Compound	Symmetry	System	Method	Remark	Result
BaSiO3	#19	hole transport	HSE06 with spin–orbit coupling	The holes are so heavy that they may hop rather than move in bands, which the calculation assumes	Seebeck coefficient at 600 K and a carrier concentration of 1e+18 cm⁻³ 827 μV K⁻¹; Seebeck coefficient at 600 K and a carrier concentration of 1e+19 cm⁻³ 629 μV K⁻¹; Seebeck coefficient at 600 K and a carrier concentration of 1e+20 cm⁻³ 431 μV K⁻¹; Seebeck coefficient at 600 K and a carrier concentration of 1e+21 cm⁻³ 234 μV K⁻¹
GaAgSeS	#24	hole transport	r²SCAN with spin–orbit coupling	The undoped crystal's own electrons and holes change the coefficient by 10 μV/K or more up to 10¹⁸ per cm³ at 900 K, and the second set's often at heavier doping and lower temperature too. Those values hang on the gap, and on giving electrons and holes the same relaxation time. r2SCAN usually makes a gap too narrow. HSE06 gives these bands a gap of 1.83 eV	Seebeck coefficient at 600 K and a carrier concentration of 1e+18 cm⁻³ 712 μV K⁻¹; Seebeck coefficient at 600 K and a carrier concentration of 1e+19 cm⁻³ 514 μV K⁻¹; Seebeck coefficient at 600 K and a carrier concentration of 1e+20 cm⁻³ 324 μV K⁻¹; Seebeck coefficient at 600 K and a carrier concentration of 1e+21 cm⁻³ 158 μV K⁻¹
Sn3PbTe4	#65	hole transport	r²SCAN with spin–orbit coupling	The undoped crystal's own electrons and holes change the coefficient by 10 μV/K or more up to 10¹⁸ per cm³ at 300 K, up to 10¹⁹ at 600 K and up to 10²⁰ at 900 K, and the second set's often at heavier doping and lower temperature too. Those values hang on the gap, and on giving electrons and holes the same relaxation time. r2SCAN usually makes a gap too narrow. HSE06 gives these bands a gap of 0.05 eV	Seebeck coefficient at 600 K and a carrier concentration of 1e+18 cm⁻³ 61 μV K⁻¹; Seebeck coefficient at 600 K and a carrier concentration of 1e+19 cm⁻³ 137 μV K⁻¹; Seebeck coefficient at 600 K and a carrier concentration of 1e+20 cm⁻³ 172 μV K⁻¹; Seebeck coefficient at 600 K and a carrier concentration of 1e+21 cm⁻³ 68 μV K⁻¹
BiGeF5	#1	hole transport	HSE06 with spin–orbit coupling	-	Seebeck coefficient at 600 K and a carrier concentration of 1e+18 cm⁻³ 761 μV K⁻¹; Seebeck coefficient at 600 K and a carrier concentration of 1e+19 cm⁻³ 563 μV K⁻¹; Seebeck coefficient at 600 K and a carrier concentration of 1e+20 cm⁻³ 365 μV K⁻¹; Seebeck coefficient at 600 K and a carrier concentration of 1e+21 cm⁻³ 173 μV K⁻¹
SbB2O4F	#145	conduction electrons	r²SCAN with spin–orbit coupling	-	Seebeck coefficient at 600 K and a carrier concentration of 1e+18 cm⁻³ -742 μV K⁻¹; Seebeck coefficient at 600 K and a carrier concentration of 1e+19 cm⁻³ -544 μV K⁻¹; Seebeck coefficient at 600 K and a carrier concentration of 1e+20 cm⁻³ -346 μV K⁻¹; Seebeck coefficient at 600 K and a carrier concentration of 1e+21 cm⁻³ -152 μV K⁻¹
Ga2BaH2	#164	hole transport	r²SCAN with spin–orbit coupling	The undoped crystal's own electrons and holes change the coefficient by 10 μV/K or more up to 10²⁰ per cm³ at 300 K, up to 10²⁰ at 600 K and up to 10²⁰ at 900 K, and the second set's often at heavier doping and lower temperature too. Those values, of which some even have their sign reversed, hang on the overlap, and on giving electrons and holes the same relaxation time. r2SCAN can close a real gap. HSE06 gives these bands no gap	Seebeck coefficient at 600 K and a carrier concentration of 1e+18 cm⁻³ -25 μV K⁻¹; Seebeck coefficient at 600 K and a carrier concentration of 1e+19 cm⁻³ -23 μV K⁻¹; Seebeck coefficient at 600 K and a carrier concentration of 1e+20 cm⁻³ -7 μV K⁻¹; Seebeck coefficient at 600 K and a carrier concentration of 1e+21 cm⁻³ 37 μV K⁻¹
SnP3	#166	hole transport	HSE06 with spin–orbit coupling	-	Seebeck coefficient at 600 K and a carrier concentration of 1e+18 cm⁻³ 5 μV K⁻¹; Seebeck coefficient at 600 K and a carrier concentration of 1e+19 cm⁻³ 5 μV K⁻¹; Seebeck coefficient at 600 K and a carrier concentration of 1e+20 cm⁻³ 5 μV K⁻¹; Seebeck coefficient at 600 K and a carrier concentration of 1e+21 cm⁻³ 3 μV K⁻¹
Li2O	#136	conduction electrons	HSE06 with spin–orbit coupling	-	Seebeck coefficient at 600 K and a carrier concentration of 1e+18 cm⁻³ -576 μV K⁻¹; Seebeck coefficient at 600 K and a carrier concentration of 1e+19 cm⁻³ -379 μV K⁻¹; Seebeck coefficient at 600 K and a carrier concentration of 1e+20 cm⁻³ -192 μV K⁻¹; Seebeck coefficient at 600 K and a carrier concentration of 1e+21 cm⁻³ -59 μV K⁻¹
Li4Sr3Si2N6	C2/m	electrons	HSE06 with spin–orbit coupling	-	Seebeck coefficient at 600 K and a carrier concentration of 1e+18 cm⁻³ -594 μV K⁻¹; Seebeck coefficient at 600 K and a carrier concentration of 1e+19 cm⁻³ -396 μV K⁻¹; Seebeck coefficient at 600 K and a carrier concentration of 1e+20 cm⁻³ -203 μV K⁻¹; Seebeck coefficient at 600 K and a carrier concentration of 1e+21 cm⁻³ -61 μV K⁻¹
BaMgS2O8	#148	hole transport	r²SCAN with spin–orbit coupling	The holes are so heavy that they may hop rather than move in bands, which the calculation assumes	Seebeck coefficient at 600 K and a carrier concentration of 1e+18 cm⁻³ 826 μV K⁻¹; Seebeck coefficient at 600 K and a carrier concentration of 1e+19 cm⁻³ 628 μV K⁻¹; Seebeck coefficient at 600 K and a carrier concentration of 1e+20 cm⁻³ 430 μV K⁻¹; Seebeck coefficient at 600 K and a carrier concentration of 1e+21 cm⁻³ 236 μV K⁻¹
BeHg3Se4	#121	conduction electrons	r²SCAN with spin–orbit coupling	The undoped crystal's own electrons and holes change the coefficient by 10 μV/K or more up to 10¹⁸ per cm³ at 600 K and up to 10¹⁸ at 900 K, and the second set's often at heavier doping and lower temperature too. Those values hang on the gap, and on giving electrons and holes the same relaxation time. r2SCAN usually makes a gap too narrow. HSE06 gives these bands a gap of 0.71 eV	Seebeck coefficient at 600 K and a carrier concentration of 1e+18 cm⁻³ -185 μV K⁻¹; Seebeck coefficient at 600 K and a carrier concentration of 1e+19 cm⁻³ -88 μV K⁻¹
WMgCa2N4	#31	hole transport	HSE06 with spin–orbit coupling	-	Seebeck coefficient at 600 K and a carrier concentration of 1e+18 cm⁻³ 732 μV K⁻¹; Seebeck coefficient at 600 K and a carrier concentration of 1e+19 cm⁻³ 534 μV K⁻¹; Seebeck coefficient at 600 K and a carrier concentration of 1e+20 cm⁻³ 338 μV K⁻¹; Seebeck coefficient at 600 K and a carrier concentration of 1e+21 cm⁻³ 158 μV K⁻¹
Cs3BP2	#15	conduction electrons	HSE06 with spin–orbit coupling	-	Seebeck coefficient at 600 K and a carrier concentration of 1e+18 cm⁻³ -630 μV K⁻¹; Seebeck coefficient at 600 K and a carrier concentration of 1e+19 cm⁻³ -432 μV K⁻¹; Seebeck coefficient at 600 K and a carrier concentration of 1e+20 cm⁻³ -240 μV K⁻¹; Seebeck coefficient at 600 K and a carrier concentration of 1e+21 cm⁻³ -78 μV K⁻¹
Na2W4O13	C2/m	electrons	r²SCAN with spin–orbit coupling	-	Seebeck coefficient at 600 K and a carrier concentration of 1e+18 cm⁻³ -621 μV K⁻¹; Seebeck coefficient at 600 K and a carrier concentration of 1e+19 cm⁻³ -423 μV K⁻¹; Seebeck coefficient at 600 K and a carrier concentration of 1e+20 cm⁻³ -226 μV K⁻¹; Seebeck coefficient at 600 K and a carrier concentration of 1e+21 cm⁻³ -49 μV K⁻¹
NaSi3BO8	P-1	electrons	HSE06 with spin–orbit coupling	-	Seebeck coefficient at 600 K and a carrier concentration of 1e+18 cm⁻³ -496 μV K⁻¹; Seebeck coefficient at 600 K and a carrier concentration of 1e+19 cm⁻³ -300 μV K⁻¹; Seebeck coefficient at 600 K and a carrier concentration of 1e+20 cm⁻³ -126 μV K⁻¹
Al2MgCa2Si3O12	#1	conduction electrons	r²SCAN with spin–orbit coupling	-	Seebeck coefficient at 600 K and a carrier concentration of 1e+18 cm⁻³ -483 μV K⁻¹; Seebeck coefficient at 600 K and a carrier concentration of 1e+19 cm⁻³ -288 μV K⁻¹; Seebeck coefficient at 600 K and a carrier concentration of 1e+20 cm⁻³ -116 μV K⁻¹
HgRb2O2	#139	conduction electrons	r²SCAN with spin–orbit coupling	-	Seebeck coefficient at 600 K and a carrier concentration of 1e+18 cm⁻³ -719 μV K⁻¹; Seebeck coefficient at 600 K and a carrier concentration of 1e+19 cm⁻³ -521 μV K⁻¹; Seebeck coefficient at 600 K and a carrier concentration of 1e+20 cm⁻³ -324 μV K⁻¹; Seebeck coefficient at 600 K and a carrier concentration of 1e+21 cm⁻³ -141 μV K⁻¹
NH4AsO2	#14	conduction electrons	r²SCAN with spin–orbit coupling	-	Seebeck coefficient at 600 K and a carrier concentration of 1e+18 cm⁻³ -723 μV K⁻¹; Seebeck coefficient at 600 K and a carrier concentration of 1e+19 cm⁻³ -525 μV K⁻¹; Seebeck coefficient at 600 K and a carrier concentration of 1e+20 cm⁻³ -329 μV K⁻¹; Seebeck coefficient at 600 K and a carrier concentration of 1e+21 cm⁻³ -149 μV K⁻¹
AsTeSe2	#1	hole transport	r²SCAN with spin–orbit coupling	The undoped crystal's own electrons and holes change the coefficient by 10 μV/K or more up to 10¹⁸ per cm³ at 900 K, and the second set's often at heavier doping and lower temperature too. Those values hang on the gap, and on giving electrons and holes the same relaxation time. r2SCAN usually makes a gap too narrow. HSE06 gives these bands a gap of 1.35 eV	Seebeck coefficient at 600 K and a carrier concentration of 1e+18 cm⁻³ 618 μV K⁻¹; Seebeck coefficient at 600 K and a carrier concentration of 1e+19 cm⁻³ 421 μV K⁻¹; Seebeck coefficient at 600 K and a carrier concentration of 1e+20 cm⁻³ 230 μV K⁻¹; Seebeck coefficient at 600 K and a carrier concentration of 1e+21 cm⁻³ 74 μV K⁻¹
ScZn2SbO6	#146	conduction electrons	HSE06 with spin–orbit coupling	-	Seebeck coefficient at 600 K and a carrier concentration of 1e+18 cm⁻³ -446 μV K⁻¹; Seebeck coefficient at 600 K and a carrier concentration of 1e+19 cm⁻³ -253 μV K⁻¹; Seebeck coefficient at 600 K and a carrier concentration of 1e+20 cm⁻³ -93 μV K⁻¹
SrGeF6	#225	hole transport	HSE06 with spin–orbit coupling	The holes are so heavy that they may hop rather than move in bands, which the calculation assumes	Seebeck coefficient at 600 K and a carrier concentration of 1e+18 cm⁻³ 900 μV K⁻¹; Seebeck coefficient at 600 K and a carrier concentration of 1e+19 cm⁻³ 701 μV K⁻¹; Seebeck coefficient at 600 K and a carrier concentration of 1e+20 cm⁻³ 503 μV K⁻¹; Seebeck coefficient at 600 K and a carrier concentration of 1e+21 cm⁻³ 304 μV K⁻¹
ordered Ba0.5Ca1.5Si5O3N6	#1	hole transport	r²SCAN with spin–orbit coupling	-	Seebeck coefficient at 600 K and a carrier concentration of 1e+18 cm⁻³ 680 μV K⁻¹; Seebeck coefficient at 600 K and a carrier concentration of 1e+19 cm⁻³ 482 μV K⁻¹; Seebeck coefficient at 600 K and a carrier concentration of 1e+20 cm⁻³ 285 μV K⁻¹; Seebeck coefficient at 600 K and a carrier concentration of 1e+21 cm⁻³ 104 μV K⁻¹
ScAgP2Se6	#163	hole transport	r²SCAN with spin–orbit coupling	-	Seebeck coefficient at 600 K and a carrier concentration of 1e+18 cm⁻³ 756 μV K⁻¹; Seebeck coefficient at 600 K and a carrier concentration of 1e+19 cm⁻³ 558 μV K⁻¹; Seebeck coefficient at 600 K and a carrier concentration of 1e+20 cm⁻³ 360 μV K⁻¹; Seebeck coefficient at 600 K and a carrier concentration of 1e+21 cm⁻³ 167 μV K⁻¹
MgLa2BaO5	#71	conduction electrons	HSE06 with spin–orbit coupling	-	Seebeck coefficient at 600 K and a carrier concentration of 1e+18 cm⁻³ -595 μV K⁻¹; Seebeck coefficient at 600 K and a carrier concentration of 1e+19 cm⁻³ -398 μV K⁻¹; Seebeck coefficient at 600 K and a carrier concentration of 1e+20 cm⁻³ -212 μV K⁻¹; Seebeck coefficient at 600 K and a carrier concentration of 1e+21 cm⁻³ -76 μV K⁻¹
CaMg2SbAs	P3m1	electrons	HSE06 with spin–orbit coupling	-	Seebeck coefficient at 600 K and a carrier concentration of 1e+18 cm⁻³ -624 μV K⁻¹; Seebeck coefficient at 600 K and a carrier concentration of 1e+19 cm⁻³ -427 μV K⁻¹; Seebeck coefficient at 600 K and a carrier concentration of 1e+20 cm⁻³ -234 μV K⁻¹; Seebeck coefficient at 600 K and a carrier concentration of 1e+21 cm⁻³ -75 μV K⁻¹
PdP2	#15	conduction electrons	r²SCAN with spin–orbit coupling	The undoped crystal's own electrons and holes change the coefficient by 10 μV/K or more up to 10¹⁸ per cm³ at 600 K and up to 10¹⁹ at 900 K, and the second set's often at heavier doping and lower temperature too. Those values hang on the gap, and on giving electrons and holes the same relaxation time. r2SCAN usually makes a gap too narrow. HSE06 gives these bands a gap of 0.99 eV	Seebeck coefficient at 600 K and a carrier concentration of 1e+18 cm⁻³ -457 μV K⁻¹; Seebeck coefficient at 600 K and a carrier concentration of 1e+19 cm⁻³ -374 μV K⁻¹; Seebeck coefficient at 600 K and a carrier concentration of 1e+20 cm⁻³ -207 μV K⁻¹; Seebeck coefficient at 600 K and a carrier concentration of 1e+21 cm⁻³ -82 μV K⁻¹
BaZn2P2	I4/mmm	holes	r²SCAN with spin–orbit coupling	The undoped crystal's own electrons and holes change the coefficient by 10 μV/K or more up to 10¹⁸ per cm³ at 300 K, up to 10¹⁹ at 600 K and up to 10²⁰ at 900 K, and the second set's often at heavier doping and lower temperature too. Those values, of which some even have their sign reversed, hang on the gap, and on giving electrons and holes the same relaxation time. r2SCAN usually makes a gap too narrow. HSE06 gives these bands a gap of 0.53 eV	Seebeck coefficient at 600 K and a carrier concentration of 1e+18 cm⁻³ -38 μV K⁻¹; Seebeck coefficient at 600 K and a carrier concentration of 1e+19 cm⁻³ 120 μV K⁻¹; Seebeck coefficient at 600 K and a carrier concentration of 1e+20 cm⁻³ 163 μV K⁻¹; Seebeck coefficient at 600 K and a carrier concentration of 1e+21 cm⁻³ 103 μV K⁻¹
ordered AlSb0.5As0.5	#122	conduction electrons	HSE06 with spin–orbit coupling	-	Seebeck coefficient at 600 K and a carrier concentration of 1e+18 cm⁻³ -566 μV K⁻¹; Seebeck coefficient at 600 K and a carrier concentration of 1e+19 cm⁻³ -369 μV K⁻¹; Seebeck coefficient at 600 K and a carrier concentration of 1e+20 cm⁻³ -184 μV K⁻¹; Seebeck coefficient at 600 K and a carrier concentration of 1e+21 cm⁻³ -64 μV K⁻¹
ordered CdSiAs1.5P0.5	#5	conduction electrons	HSE06 with spin–orbit coupling	-	Seebeck coefficient at 600 K and a carrier concentration of 1e+18 cm⁻³ -455 μV K⁻¹; Seebeck coefficient at 600 K and a carrier concentration of 1e+19 cm⁻³ -276 μV K⁻¹; Seebeck coefficient at 600 K and a carrier concentration of 1e+20 cm⁻³ -158 μV K⁻¹; Seebeck coefficient at 600 K and a carrier concentration of 1e+21 cm⁻³ -82 μV K⁻¹
GaSr2GeN	#11	hole transport	HSE06 with spin–orbit coupling	-	Seebeck coefficient at 600 K and a carrier concentration of 1e+18 cm⁻³ 428 μV K⁻¹; Seebeck coefficient at 600 K and a carrier concentration of 1e+19 cm⁻³ 323 μV K⁻¹; Seebeck coefficient at 600 K and a carrier concentration of 1e+20 cm⁻³ 150 μV K⁻¹; Seebeck coefficient at 600 K and a carrier concentration of 1e+21 cm⁻³ 33 μV K⁻¹
Ba4P2O	#64	conduction electrons	HSE06 with spin–orbit coupling	-	Seebeck coefficient at 600 K and a carrier concentration of 1e+18 cm⁻³ -505 μV K⁻¹; Seebeck coefficient at 600 K and a carrier concentration of 1e+19 cm⁻³ -308 μV K⁻¹; Seebeck coefficient at 600 K and a carrier concentration of 1e+20 cm⁻³ -131 μV K⁻¹; Seebeck coefficient at 600 K and a carrier concentration of 1e+21 cm⁻³ -50 μV K⁻¹
Sc2ZnSe4 spinel	-	conduction electrons	r²SCAN with spin–orbit coupling	The undoped crystal's own electrons and holes change the coefficient by 10 μV/K or more up to 10¹⁸ per cm³ at 600 K and up to 10¹⁹ at 900 K, and the second set's often at heavier doping and lower temperature too. Those values hang on the gap, and on giving electrons and holes the same relaxation time. r2SCAN usually makes a gap too narrow. HSE06 gives these bands a gap of 0.85 eV	Seebeck coefficient at 600 K and a carrier concentration of 1e+18 cm⁻³ -293 μV K⁻¹; Seebeck coefficient at 600 K and a carrier concentration of 1e+19 cm⁻³ -218 μV K⁻¹; Seebeck coefficient at 600 K and a carrier concentration of 1e+20 cm⁻³ -81 μV K⁻¹